## hydroxylated α-Al2O3 substrate, (0001) face, bridging OH site density 15.3 nm⁻², reaction O-AlMe(OiPr)* → O-AlHMe* + Me2C=O (β-hydride elimination; following O-H* + AlMe2(OiPr) → O-AlMe(OiPr)* + CH4; the grafted Al is bonded to one O and one OH of the surface), in-plane supercell area 1.37 nm²
r²SCAN+rVV10 results
Al-H distance at the transition state (a bond that the reaction forms): 1.71 Å
C-H distance at the transition state (a bond that the reaction breaks): 2.05 Å
Al-O distance at the transition state (a bond that the reaction breaks): 2.30 Å
lower bound on the transition state's imaginary frequency: 278 cm-1

## (111) surface of aluminum carrying 8.2 H per nm² on the terrace, etch step *AlH + *H → AlH2(g) (the Al is an adatom, and takes H from the terrace), 1.10 nm² slab cell
r²SCAN+rVV10 results
Al-H distance at the transition state (a bond that the reaction forms): 2.39 Å
Al-H distance at the transition state (a bond that the reaction breaks, shortest of 3): 1.75 Å
Al-H distance at the transition state (a bond that the reaction breaks, longest of 3): 3.05 Å
lower bound on the transition state's imaginary frequency: 718 cm-1